Simulation summary

When an O atom (neighbours Ga at 1.89 Å (which has 4 O), Ga at 1.91 Å (4 O), Zn at 1.95 Å (4 O); 2.12 Å from the defect) at an O vacancy (charge +2; the missing O was bonded to 2 In and 1 Ga; nearest metals Ga at 2.0 Å, In at 2.4 Å, Zn at 2.8 Å, Ga at 2.8 Å and In at 2.8 Å) in amorphous InGaZnO4 of low density (4.75 g/cm³) (1 eV broadening, energy scale calibrated to ZnO's measured peak) is calculated with LAK with a full core hole on r²SCAN geometries (remark: such values missed their lab check; a learned potential made the glass; includes a lasting rearrangement of the glass), the O K-edge absorption onset at a cross section of 0.25 Mb is 531.89 eV, the normalized first moment of the O K-edge XAS spectrum over 528–548 eV is 538.38 eV, the 1st peak energy in O K-XANES (of 3 peaks) is 533.4 eV, the hν at the 2nd of 3 O K-edge absorption maxima is 536.6 eV and the energy of the 3rd of 3 peaks in the O K-edge XAS spectrum is 541.4 eV.
When an O atom (neighbours Ga at 2.04 Å (which has 5 O), In at 2.14 Å (5 O), In at 2.26 Å (6 O), In at 2.26 Å (5 O); 2.24 Å from the defect) at an O vacancy (charge +2; the missing O was bonded to 3 In and 1 Ga; nearest metals In at 2.3 Å, In at 2.3 Å, Ga at 2.5 Å, In at 2.9 Å and Ga at 3.6 Å) in amorphous InGaO_x (In/Ga = 1/2) (1 eV broadening, energies calibrated against the measured ZnO peak) is calculated with r²SCAN with half a core hole (remark: such values missed their lab check; a learned potential made the glass; includes a lasting rearrangement of the glass), the O K-edge absorption onset at a cross section of 0.25 Mb is 531.89 eV, the normalized first moment of the O K-edge XAS spectrum over 528–548 eV is 538.24 eV, the 1st peak energy in O K-XANES (of 3 peaks) is 533.7 eV, the hν at the 2nd of 3 O K-edge absorption maxima is 539.1 eV and the energy of the 3rd of 3 peaks in the O K-edge XAS spectrum is 544.1 eV.